Ge2Sc2Te5 (No. 164), uniaxially strained by +3% along [1-100], zero transverse strain by optB86b-vdW => calculated smallest valence-to-conduction band gap at the same k-point 0.751 eV
CCrTaW (No. 187) by WC => calculated electronic band gap 0.00 eV
Al2BrSb (No. 8) by PET-OMAD-S+D3(BJ) (machine-learned potential) => cell volume per atom 24.9 Å^3/atom
Al2CoTi (No. 225), at a pressure of 4.5 GPa by CHGNet 0.3.0 (machine-learned potential) => cell volume per atom 13.3 Å^3/atom
Ag4Cu3In3 (No. 38), at a pressure of 20 GPa by PW91 => calculated electronic band gap 0.00 eV
Nb7V (No. 10), +0.8% uniaxial deformation along [010] by DFT (PBEsol) => average DOS within approximately ±0.2 eV of the Fermi level 1.492 states/eV per atom, elastic strain energy 0.262 meV per atom, uniaxial stress σ (positive in tension) 0.446 GPa
CLuN (No. 12) by r2SCAN+SOC (remark: doubtful: it includes the strain energy of another functional's geometry) => formation enthalpy -0.74 eV atom⁻¹
Cl2O2TiZn (No. 25) by PBE+D3(BJ) => density 3.584 g/cm3, ⟨dNN⟩ 2.094 angstrom, unit cell dimension a 3.341 angstrom, b-axis length 3.717 angstrom, lattice parameter c 8.062 angstrom, mean Zn-site bond distance (CN = 6) 2.273 angstrom